Compound  Space group  Case  Theory  Substitution energy [eV]
MgCdZn6O8  Pm, no. 6  S replacing O (SO) (site 5 of 8), sublattice concentration 1/16  HSE  1.75
SnGe6Si  Cm  In substituting for Ge (site 4 of 12), 1 in 36  GGA-PBEsol  0.44